- RuTi (space group Pm-3m), K dissolved, Δμ<sub>i</sub> ≤ 0 and vacancy E<sub>f</sub> ≥ 0 as the only bounds on the rich limits, no limits from other compounds: PBEsol on r2SCAN geometries (remark: the same calculation in r2SCAN missed its lab check; may not be converged with the cell's size; this route is in doubt) Ru-rich equilibrium activation enthalpy of diffusion via V_Ti, with its most stable site as the zero of energy 4.84 eV, Q (V_Ti mechanism, equilibrium, Ti-rich, from the most stable site) 7.13 eV
- TiC (titanium carbide) (space group Fm-3m), Bi dissolved, Δμ<sub>i</sub> ≤ 0 and vacancy E<sub>f</sub> ≥ 0 as the only bounds on the rich limits, no limits from other compounds: RPBE on r2SCAN geometries (remark: the same calculation in r2SCAN missed its lab check; this route is in doubt) Q (V_Ti mechanism, equilibrium, Ti-rich, from the most stable site) 7.04 eV, C-rich equilibrium activation enthalpy of diffusion via V_Ti, with its most stable site as the zero of energy 5.94 eV